Simulation summary

Task: estimate the SevenNet-l3i5 (machine-learned potential) result for the ordered Hf₀.₅Zr₀.₅N (112̄0) surface (P6̄m2, no. 187) (9.5 Å slab).
Answer: surface energy γ 1.97 J m-2

Task: estimate the PBEsol result for SnHfS₄ (C2/m, no. 12) (remark: doubtful: it includes the strain energy of another functional's geometry).
Answer: formation energy -0.96 eV/atom

Q: What does HSE06@PBE give for the (010) surface of BaGa2As2 (P21/c) (19.7 Å film)?
A: The E_vac − E_CBM is 2.41 eV.

Task: estimate the SevenNet-l3i5 (machine-learned potential) result for IrNi₃ (Pm3̄m, no. 221).
Answer: atomic volume 11.6 Å^3/atom

Task: estimate the PBE result for Fe₂Ru (Fmmm, no. 69).
Answer: average DOS within approximately ±0.2 eV of the Fermi level 1.049 states/eV per atom, Fermi-surface average of vF 3.318 10⁵ m/s, degree of spin polarisation around EF 18.95 % and maximum local spin moment 2.649 μB

Q: What does PBE give for the (010) surface of Ba2BiTaO6 (C2/m) (6.1 Å film)?
A: The surface energy γ is 0.46 J m-2.

Q: What does PBE+D3(BJ) give for neutral Va_Te (site 4 of 5) in ordered Sb₂Se₀.₅Te₂.₅ (P1, no. 1) (30-atom supercell)?
A: The mean outward NN displacement Δr around the defect is -0.162 angstrom and the max. displacement of host atoms is 0.509 angstrom.

Task: estimate the optB88-vdW result for neutral Va_C (4-fold site) in NbSiC₂ (P6₃mc, no. 186) (32-atom host supercell, chemical potentials taken from the elemental phases) (remark: doubtful: it includes the strain energy of another functional's geometry).
Answer: energy of formation 0.20 eV

Q: What does Stillinger-Weber (force field) give for the ZnHgCdS₃ (010) surface (Cm, no. 8) (8.1 Å slab)?
A: The surface energy γ is 0.90 J m-2.

Q: What does PBE give for N_C in AlNb₂C MAX phase (P6₃/mmc, no. 194) (1 of 8 replaced)?
A: The average DOS within approximately ±0.4 eV of the Fermi level is 0.361 states/eV per atom.

Q: What does PBEsol give for MoTi₃Zr₂N₆ (Cm, no. 8)?
A: The theoretical density is 6.819 g/cm^3, the mean distance to the closest neighbouring atom is 2.113 angstrom, the a-axis lattice constant is 13.45 angstrom, the unit-cell edge length b is 3.055 angstrom, the unit-cell parameter c is 6.161 angstrom and the lattice parameter β (conventional cell) is 103.3 deg.

Task: estimate the HSE06@PBE result for an atomically thin sheet of ordered Sb₂S₀.₅Se₁.₅Te (Cm, no. 8) (2L).
Answer: computed electronic band gap 0.56 eV

Q: What does PBEsol give for Al_Cu in fcc Cu (1 of 27 replaced)?
A: The average DOS within approximately ±0.4 eV of the Fermi level is 0.277 states/eV per atom.

Q: What does LDA give for the PdPtTe₄ (010) surface (C2/m, no. 12) (8.1 Å slab) (remark: doubtful: it includes the strain energy of another functional's geometry)?
A: The surface energy γ is 0.98 J m-2.

Task: estimate the r2SCAN result for the WNbSi₄ (100) surface (Cmmm, no. 65) (9.1 Å slab).
Answer: surface energy γ 2.25 J m-2

Q: What does optB88-vdW give for Hf4CN3 (R-3m)?
A: The average DOS within approximately ±0.4 eV of the Fermi level is 0.265 states/eV per atom.